Computed values

compound  system  theory  remark  result
6-atom Ag cluster on bare distorted cubic TaN(100)  lowest flat-lying form  DFT (PBEsol)  a soft, vacancy-free slab, unlike the real crystal  shortest Ag-Ag distance in the cluster 2.72 Å; nearest-neighbour distance to surface N 2.60 Å; net atomic charge summed over the cluster, Bader method -0.83 e; m_s of the cluster (Hirshfeld, net) 0.0 μ_B; cluster/support interaction energy with the isolated cluster kept at its adsorbed geometry (positive for attraction) 6.16 eV
Ag4 cluster on freestanding monolayer MoS2 with one in 16 top S atoms missing  lowest flat-lying form  r²SCAN+rVV10  the flat form isn't level  shortest Ag-Ag distance in the cluster 2.71 Å; nearest-neighbour distance to surface S 2.56 Å; net atomic charge summed over the cluster, Bader method 0.61 e; m_s of the cluster (Hirshfeld, net) 0.2 μ_B; cluster/support interaction energy with the isolated cluster kept at its adsorbed geometry (positive for attraction) 3.50 eV
a 4-atom Ag cluster on monolayer h-BN  lowest heaped or upright form  r²SCAN+rVV10  -  shortest Ag-Ag distance in the cluster 2.57 Å; nearest-neighbour distance to surface N 2.38 Å; net atomic charge summed over the cluster, Bader method -0.01 e; m_s of the cluster (Hirshfeld, net) 0.0 μ_B; cluster/support interaction energy with the isolated cluster kept at its adsorbed geometry (positive for attraction) 0.90 eV
Ag2 cluster adsorbed on monolayer WS2  lowest flat-lying form  r²SCAN+rVV10  -  shortest Ag-Ag distance in the cluster 2.58 Å; nearest-neighbour distance to surface S 2.70 Å; net atomic charge summed over the cluster, Bader method 0.23 e; m_s of the cluster (Hirshfeld, net) 0.0 μ_B; cluster/support interaction energy with the isolated cluster kept at its adsorbed geometry (positive for attraction) 0.82 eV
3-atom Ag cluster on α-cristobalite SiO2(101) with 4.9 F per 100 Å²  lowest flat-lying form  r²SCAN+rVV10  -  shortest Ag-Ag distance in the cluster 2.58 Å; nearest-neighbour distance to surface F 2.65 Å; net atomic charge summed over the cluster, Bader method 0.11 e; m_s of the cluster (Hirshfeld, net) 0.9 μ_B; cluster/support interaction energy with the isolated cluster kept at its adsorbed geometry (positive for attraction) 0.59 eV
a 2-atom Ag cluster on bare MgO(100)  lowest flat-lying form  r²SCAN+rVV10  -  shortest Ag-Ag distance in the cluster 2.57 Å; nearest-neighbour distance to surface O 2.60 Å; net atomic charge summed over the cluster, Bader method -0.14 e; m_s of the cluster (Hirshfeld, net) 0.0 μ_B; cluster/support interaction energy with the isolated cluster kept at its adsorbed geometry (positive for attraction) 1.04 eV
a 4-atom Ag cluster on bare TiN(100)  lowest heaped or upright form  r²SCAN+rVV10  -  shortest Ag-Ag distance in the cluster 2.59 Å; nearest-neighbour distance to surface N 2.21 Å; net atomic charge summed over the cluster, Bader method -0.28 e; m_s of the cluster (Hirshfeld, net) 0.0 μ_B; cluster/support interaction energy with the isolated cluster kept at its adsorbed geometry (positive for attraction) 3.09 eV
Ag cluster with 5 atoms on Ru(0001)  lowest heaped or upright form  r²SCAN+rVV10  the program warned about an electronic state  shortest Ag-Ag distance in the cluster 2.76 Å; nearest-neighbour distance to surface Ru 2.75 Å; net atomic charge summed over the cluster, Bader method -0.02 e; m_s of the cluster (Hirshfeld, net) 0.0 μ_B; cluster/support interaction energy with the isolated cluster kept at its adsorbed geometry (positive for attraction) 8.98 eV